First-principles data

CdTiO3 (Pmc21); r²SCAN; ΔHf: -2.55 eV per atom [expt.: CdTiO3 (phase not stated): formation enthalpy = -1231.8 kJ/mol (298 K)]
Bi1 Ge1 Sc1 Te4, sheet, in-plane strain: +1.5%, biaxial; r²SCAN; electron effective mass: 0.50 m₀
Co1 Fe2 Mn3 (P2/m), biaxially strained by -1.5% in the (010) plane; vdW-DF2; mean density of states in a window of roughly ±0.4 eV centred on EF: 1.220 states/eV per atom; maximum local spin moment: 1.303 μB
Ir1 Ni1 P1 (P4/nmm); MACE-MPA-0 (machine-learned potential); ΔHf: -0.37 eV per atom
Al1 Pd4 (I4/m), in the unit cell of Ni4Al; r²SCAN; nearest-neighbor distance averaged over all atoms: 2.462 Å; mean distance between the palladium site and the 12 closest atoms: 2.488 Å
As5 Ga1 Sb4 (I-4); GGA-PBEsol; calculated VBM–CBM gap: 0.00 eV
indium selenide chloride (P3m1); LDA (remark: doubtful: it relaxed to a cell whose proportions differ from the given one's by over 8%); cell volume per atom: 24.6 Å³ per atom
C1 Si7 Sn8 (R3m), 4 GPa; BEEF-vdW; calculated VBM–CBM gap: 0.00 eV
cinnabar (mercury sulfide) (P3_221); vdW-DF3-opt1; arithmetic mean of the Voigt and Reuss shear moduli: 14.33 GPa; E_Hill: 36.11 GPa; elastic modulus C11: 40.94 GPa; elastic modulus C12: 10.68 GPa; elastic modulus C13: 18.66 GPa [expt.: C11 = 35 GPa (α (cinnabar)), C12 = 7.02 GPa (α (cinnabar), single crystal, constant electric field), C13 = 8.66 GPa (cinnabar, single crystal)]
Ag1 Co2 Ni5 (P2), biaxially strained by +0.75% in the (001) plane; GGA-PBEsol; magnetic moment: 0.78 Bohr magnetons per atom
Mn2 Sr1 Te3 (P-3m1); PET-OMat-S (machine-learned potential) (remark: not the ground state; without LO-TO splitting); highest phonon wavenumber at q = 0 (without LO–TO splitting): 155 cm-1
Cd1 K1 Rb1 Te1 (F-43m); PET-MAD-S 1.6 (machine-learned potential); K0: 15 GPa
Cs1 Sb2 Tl1 Zn2 (P-3m1); N12-SX; calculated minimum vertical band gap: 0.768 eV
MnCo2In (Fm-3m); GGA-PBEsol (remark: without LO-TO splitting); highest phonon wavenumber at q = 0 (without LO–TO splitting): 250 cm-1
Ga5 N3 O3 (Pmm2); HLE16 (remark: doubtful); hole effective mass (harmonic mean over directions): 3.462 m₀
Pb3 S1 Se1 Te1 (C2/m), biaxially strained by -1.2% in the (100) plane; LDA; calculated VBM–CBM gap: 0.33 eV
CoAu5 (C2/m); GGA-PBEsol; mean density of states in a window of roughly ±0.2 eV centred on EF: 0.829 states/eV per atom; spin polarisation near the Fermi level: -65.54 %; maximum local spin moment: 1.763 μB
Al1 Fe1 H6 Na1 (P312), biaxially strained by +1.5% in the (0001) plane; r²SCAN (remark: doubtful); hole effective mass (harmonic mean over directions): 6.511 m₀
Ag1 Co7 Ni2 (P3m1); r²SCAN; magnetic moment: 1.43 Bohr magnetons per atom
Mn2Co3Ni5 (P4/mmm), on the lattice of Mn2Pt3Ni5; GGA-PBEsol; magnetic moment: 1.62 Bohr magnetons per atom
manganese sulfate (Cmcm); mBJ; magnetic moment: 0.83 Bohr magnetons per atom
Co1 Si2 Sn2 (C2/m); MACE-MPA-0 (machine-learned potential); ΔHf: 0.05 eV per atom
Cs3 Na1 Te4 (Immm); MS2 (remark: doubtful: it includes the strain energy of another functional's geometry); ΔHf: -0.90 eV per atom
thiourea (P2_1/c), 8 GPa; vdW-DF-C09; electron effective mass: 1.02 m₀